Calculated properties

A surface Zn atom (bonded to 3 O, and to Cl of the adsorbate; 0.8 Å below the adsorbate-free surface's top heavy atom) beside intact adsorbed AlMe2Cl on a-InGaZnO4 (6.9 OH/nm²) (adsorption density 0.86 nm⁻²) was studied in r2SCAN ΔSCF on r2SCAN+rVV10 geometries (remark: its lab check passed, but had no case like this; one small patch, and a learned potential made the glass; the surface is metastable, as it has a lower form; its calibration, in a metal, may not carry over; a bond of the surface opens), where its core-level Zn 2p3/2 binding energy (from the vacuum level of the adsorbate-free surface, calibrated to one measured line) equals 1026.54 eV.